Computed values

We ran r2SCAN on KZn4Bi3 (space group P4/mmm) and found that its calculated density is 6.849 g/cm3, its average nearest-neighbor distance ⟨d$_{NN}$⟩ is 2.915 angstrom, its unit cell dimension a is 4.501 angstrom, its unit cell dimension c is 11.10 angstrom and its mean distance between the zinc site and the 9 closest atoms is 3.072 angstrom.

We ran PET-OMAD-S (machine-learned potential) on Zn7MgSe7Te (space group P3m1) and found that its VRH shear modulus G is 23.50 GPa, its VRH Young's modulus is 61.97 GPa, its elastic stiffness coefficient c$_{11}$ is 89.45 GPa, its elastic stiffness coefficient c$_{12}$ is 43.33 GPa, its elastic stiffness coefficient c$_{13}$ is 34.42 GPa and its elastic stiffness coefficient c$_{33}$ is 110.0 GPa.

When Co2Cu5Al (space group R-3m) is calculated with EAM (force field), the lowest optical-branch frequency at the BZ center (negative for an imaginary mode) is 31.20 1/cm.

When VHf$_3$S$_4$Te$_4$ (space group P3m1) (+2.4% shear strain between [11-20] and [0001]) is calculated with LDA, the electronic density of states near the Fermi level (within about 0.4 eV) is 0.424 states/eV per atom, the spin polarization near E$_F$ is 29.92 % and the maximum atom-resolved spin moment is 1.382 μB.

We ran MS-PBEl on LiCo$_3$C (space group Pm$\bar{3}$m) (remark: doubtful) and found that its atomic volume is 11 Å^3/atom.

When CClF$_3$ (chlorotrifluoromethane) (space group Cmc2$_1$) is calculated with rVV10, the computed bandgap energy is 6.2 eV.

We ran r2SCAN on Pb$_2$Hg$_3$ZnS$_6$ (space group P3m1) and found that its atomic volume is 28 Å^3/atom.

We ran PET-MAD-S 1.6 (machine-learned potential) on LaAg2Cd2 (space group I4/mmm) and found that its atomic volume is 24 Å^3/atom.